First-principles data

PBE+D3(BJ) gives Mg1 O4 Pb1 Sn2 (I4mm, No. 107) a density of 6.119 g/cm³, an average nearest-neighbor distance ⟨d_NN⟩ of 2.097 Å, an a-axis lattice constant of 5.508 Å, a lattice parameter c of 9.533 Å, an average nearest-neighbor distance around Sn (CN = 4) of 2.219 Å and an average nearest-neighbor distance around Mg (CN = 4) of 1.995 Å.

DFT-LDA gives V substituting for W in W2B (I4/mcm) (1 in 16) a density of electronic states g(E) within roughly 0.4 eV on either side of the Fermi level of 0.549 states/eV per atom.

PET-MAD-S 1.6 (machine-learned potential) gives C2 Hf1 Ti1(110) surface (P4/mmm, No. 123) (4.5 Å film) a surface energy σ of 1.9 J/m².

DFT (PBEsol) predicts that fct CoPt has an E_f of -0.1 eV per atom.

LDA (VWN) gives a two-dimensional (2D) nanosheet of 1T-TaSe2 (2 layers) a density of electronic states g(E) within roughly 0.2 eV on either side of the Fermi level of 0.537 states/eV per atom.

DFT (PBE) gives Cd4 Se1 Te3 (R3m, No. 160) a V/N of 35 A^3/atom.

DFT-LDA gives a two-dimensional (2D) nanosheet of Bi1 Ge1 Sb1 Se4 (R3m, No. 160) (1 layer) (remark: doubtful) an E_vac − E_VBM of 5.0 eV.

PBE+D3(BJ) gives Ge substituting for In in InOBr (Pmmn) (1 in 8) (remark: doubtful: the moment doesn't fit the electron count, so bands are partly filled on this k-mesh) a M_tot per cell of 0.778 μB and a maximum local spin moment of 0.162 μB.

DFT-LDA gives As substituting for S (next to 3 Mo) in TaMoS2Te2 (P3m1) (1 in 8) (remark: doubtful: the cell may not be fully relaxed) a density of electronic states g(E) within roughly 0.4 eV on either side of the Fermi level of 0.520 states/eV per atom.

MACE-MPA-0 (machine-learned potential) gives B incorporated on the C sublattice (BC) (next to 4 Hf and 2 Ta) in C3 Hf1 Ta2 (I4/mmm, No. 139) (1 in 15) a substitutional energy of 0.7 eV.

HSE06@PBE predicts that a two-dimensional (2D) nanosheet of Hf3 S8 Zr1 (P2/m, No. 10) (2 layers) has a theoretical direct band gap of 2.053 eV.

rev-vdW-DF2 predicts that La1 Pb1 Sn2 (P4/mmm, No. 123) has a V/N of 30 A^3/atom.